First-principles data

| compound | system | theory | result |
|---|---|---|---|
| Ni/Si-terminated NiSi(111) with one Si atom 0.3 Å below the surface replaced by Ti | lattice constants ordered b < a < c, titanium displaced from the site upon relaxation | rev-vdW-DF2 | signed vertical distance of Ti above the clean slab's top atoms -0.16 Å; Ti displacement from the ideal lattice site 0.82 Å; shortest Ti–Ni distance 2.35 Å; shortest Ti–Si distance 2.68 Å; Bader charge of the titanium atom 1.24 e; Δr_max (host atoms) 0.25 Å |
| Pd(100) with one top-layer Pd atom replaced by Ti | - | rev-vdW-DF2 | signed vertical distance of Ti above the clean slab's top atoms -0.21 Å; Ti displacement from the ideal lattice site 0.21 Å; shortest Ti–Pd distance 2.58 Å; Bader charge of the titanium atom 1.38 e; Δr_max (host atoms) 0.14 Å |
| W(100) with one top-layer W atom replaced by Ti | - | rev-vdW-DF2 | signed vertical distance of Ti above the clean slab's top atoms 0.11 Å; Ti displacement from the ideal lattice site 0.16 Å; shortest Ti–W distance 2.64 Å; Bader charge of the titanium atom 0.97 e; Δr_max (host atoms) 0.09 Å |
| one Ti solute atom at a top-plane substitutional site of the Ru(10-15) stepped surface | - | rev-vdW-DF2 | signed vertical distance of Ti above the clean slab's top atoms 0.03 Å; Ti displacement from the ideal lattice site 0.15 Å; shortest Ti–Ru distance 2.55 Å; Bader charge of the titanium atom 1.15 e; Δr_max (host atoms) 0.05 Å |